1. Pb6SSe4Te in P3m1: r²SCAN (remark: doubtful) hole mass (harmonic mean over directions) 0.146 m_e
2. Mg2Bi2O7 in C2/m, #12: SCAN+rVV10 hole mass (harmonic mean over directions) 1.426 m_e
3. ordered Li2S0.5Se0.5 in R-3m, #166: r²SCAN hole mass (harmonic mean over directions) 0.679 m_e
4. Ba2SiSe5 in Cm, #8: MS-B86bl hole mass (harmonic mean over directions) 0.962 m_e
5. B3PAsSb in P3m1, #156: LDA hole mass (harmonic mean over directions) 0.269 m_e
6. CsRbKP in F-43m, #216: LDA hole mass (harmonic mean over directions) 0.793 m_e
7. HfPt2Se5Te in Cm, #8: r2SCAN+SOC hole mass (harmonic mean over directions) 0.589 m_e
8. Al6As5Sb in P-4m2, #115: LDA (remark: doubtful) hole mass (harmonic mean over directions) 0.257 m_e
9. SrB2Se4 in Cccm: mBJ (remark: doubtful) hole mass (harmonic mean over directions) 0.700 m_e
10. Rb2BiOF5 in I4mm, #107: TASK (remark: doubtful) hole mass (harmonic mean over directions) 7.916 m_e
11. PoAlGaSe4 in I-4, #82: BLYP hole mass (harmonic mean over directions) 0.849 m_e
12. calcium orthogermanate in Pbam, #55: AM05 hole mass (harmonic mean over directions) 1.901 m_e
13. ScInCdSe3 in Cmcm: r²SCAN (remark: doubtful: this method may have relaxed the cell to another structure than the given one) hole mass (harmonic mean over directions) 0.781 m_e, shear modulus (Hill average) 13.82 GPa, Young's modulus (Hill average) 34.67 GPa
14. Cs2CuAuCl6 in I4/mmm, #139: GGA-PBEsol hole mass (harmonic mean over directions) 0.303 m_e, shear modulus (Hill average) 9.41 GPa, Young's modulus (Hill average) 23.90 GPa, elastic constant C11 34.43 GPa, elastic constant C12 13.34 GPa, elastic constant C13 7.26 GPa
15. CsKAuSb in Ama2, #40: r2SCAN-L (remark: doubtful) hole mass (harmonic mean over directions) 1.330 m_e
16. LiSrRhF6 in P312, #149: HISS (remark: doubtful) hole mass (harmonic mean over directions) 6.244 m_e
17. InBiTe2 in R3m: r²SCAN hole mass (harmonic mean over directions) 0.251 m_e
18. NaLiMgCl4 in P2/m, #10: PBEsol+D3(BJ) (remark: doubtful) hole mass (harmonic mean over directions) 1.574 m_e
19. Mg6ZnO7 in I4/mmm, #139: TASK hole mass (harmonic mean over directions) 0.847 m_e
20. CuGaTeSe in Cc: GGA-PBEsol (remark: doubtful: the gap is so narrow that the bands may be inverted) hole mass (harmonic mean over directions) 0.091 m_e
21. Lu2AlGaN4 in C2/m, #12: GGA-PBEsol hole mass (harmonic mean over directions) 0.441 m_e, shear modulus (Hill average) 99.17 GPa, Young's modulus (Hill average) 256.4 GPa, Poisson's ratio (Hill average) 0.292, longitudinal speed of sound in a polycrystal 5.965 km/s
22. Ba3GeS5 in P-43m: r2SCAN+D3(BJ) hole mass (harmonic mean over directions) 1.014 m_e
23. ZrTiSe3S3 in Pm, #6: SCAN+rVV10 hole mass (harmonic mean over directions) 0.527 m_e
24. LiCu2VSe4 in P-42m, #111: HISS+SOC (remark: doubtful) hole mass (harmonic mean over directions) 0.622 m_e
25. Ga6SbAs5 in Cm: HSE hole mass (harmonic mean over directions) 0.148 m_e, energy of mixing from GaSb and GaAs in the R-3m structure 11.30 meV/atom
26. LiTaOsGe in F-43m, #216: MS2 hole mass (harmonic mean over directions) 0.479 m_e
27. potassium magnesium vanadate in Cmcm, #63: r²SCAN hole mass (harmonic mean over directions) 2.100 m_e
28. GaAlB2N4 in R3m, #160: GGA-PBEsol hole mass (harmonic mean over directions) 0.634 m_e, shear modulus (Hill average) 136.4 GPa, Young's modulus (Hill average) 346.7 GPa, elastic constant C11 417.2 GPa, elastic constant C12 174.4 GPa
29. CaClI in C2/m, #12: PBEsol+D3 (remark: doubtful) hole mass (harmonic mean over directions) 1.057 m_e
30. CaAlGaPo4 in I222, #23: r²SCAN hole mass (harmonic mean over directions) 0.188 m_e
31. AgZnVS4 in I-4, #82: TASK hole mass (harmonic mean over directions) 1.041 m_e
32. BaAg2Cl8 in I422, #97: MS0 (remark: doubtful) hole mass (harmonic mean over directions) 2.985 m_e